DFT results

compound	symmetry	system	theory	result
Sb2SO6	C2/c	-2.25% (010) biaxial strain	GGA-PBEsol	lowest q = 0 optical phonon frequency ν_opt (minus sign if imaginary) 60.24 cm-1; average electronic part of the relative permittivity 4.898; n_avg (long-wavelength limit, mean over directions) 2.213
tetragonal monostrontium ruthenate	I4/mcm	-1% (110) biaxial strain	PET-OMat-S (machine-learned potential)	lowest q = 0 optical phonon frequency ν_opt (minus sign if imaginary) -89.25 cm-1
Cu2Te (dicopper telluride)	P43212	-	GGA-PBEsol	lowest q = 0 optical phonon frequency ν_opt (minus sign if imaginary) 20.00 cm-1
C40 vanadium disilicide	-	+1% (11-20) biaxial strain	MACE-MPA-0 (machine-learned potential)	lowest q = 0 optical phonon frequency ν_opt (minus sign if imaginary) 182.9 cm-1
AgCa2LiBr6	R3	+4.5% [1-100] uniaxial strain	PET-OMat-S (machine-learned potential)	lowest q = 0 optical phonon frequency ν_opt (minus sign if imaginary) 29.57 cm-1
SrCaTi2O6	Imm2	-	HSE03+SOC	lowest q = 0 optical phonon frequency ν_opt (minus sign if imaginary) -78.07 cm-1
Hg2SbI2	P-1	-	r²SCAN+D3(BJ)	lowest q = 0 optical phonon frequency ν_opt (minus sign if imaginary) 23.83 cm-1
In2Sc3Y2N7	R3m	-1.5% (0001) biaxial strain	r²SCAN	lowest q = 0 optical phonon frequency ν_opt (minus sign if imaginary) 66.02 cm-1